Computed values

When the (0 0 1) surface plane of tetragonal Y4SiSe3 (I4/mmm) is calculated with DFT (r2SCAN), the E_surf is 0.70 J/m².

We ran DFT (r2SCAN) on the (11-22) surface of V3C (P6322) and found that its E_surf is 2.93 J/m².